{"compound": "tetragonal MgYCu₂", "space_group": "P4/mmm", "system": "at the lattice parameters of MgScCu₂", "method": "WC", "density of states within about 0.2 eV of the Fermi level [states/eV per atom]": 0.548, "mean Fermi velocity [10⁵ m/s]": 5.563}